DFT results

PET-OMat-S (machine-learned potential) gives CaMg3Bi2N6 (space group P1) a lowest zone-center optical phonon frequency (negative if imaginary) of 95.35 cm⁻¹.